When Li₂Tl₃Br₅ [Immm] is calculated with r2SCAN+rVV10, the d_NN(Li–Br) is 2.55 Å and the d_NN(Tl–Br) is 3.37 Å.
When Tl₃Y₃TiS₈ [R3̄m] is calculated with r2SCAN+rVV10, the d_NN(Ti–S) is 2.49 Å, the d_NN(Y–S) is 2.70 Å and the d_NN(Tl–S) is 3.16 Å.
When LuNpO₄ [P4/mmm] is calculated with r2SCAN, the d_NN(Np–O) is 2.26 Å and the d_NN(Lu–O) is 2.31 Å.
When TiVRuSn [F4̄3m] is calculated with r2SCAN, the d_NN(Ti–Ru) is 2.74 Å, the d_NN(Ti–V) is 2.74 Å and the d_NN(V–Sn) is 2.74 Å.
When PrZn₂Al₂ [I4/mmm] is calculated with r2SCAN, the smallest zinc–zinc separation d_min is 2.44 Å, the d_NN(Zn–Al) is 2.58 Å and the d_NN(Pr–Zn) is 3.21 Å.
When LaCu₂CmO₄ [P3̄m1] is calculated with r2SCAN, the d_NN(Cu–O) is 1.80 Å, the Cm–O nearest-neighbor distance is 2.40 Å and the d_NN(La–O) is 2.43 Å.
We ran r2SCAN on LiWPt₆ [P4/mmm] and found that its smallest platinum–platinum separation d_min is 2.73 Å, its d_NN(W–Pt) is 2.73 Å and its d_NN(Li–Pt) is 2.76 Å.
We ran r2SCAN on Li2CoAgH6 [P-3m1] and found that its d_NN(Co–H) is 1.53 Å, its d_NN(Li–H) is 1.99 Å and its d_NN(Ag–H) is 2.11 Å.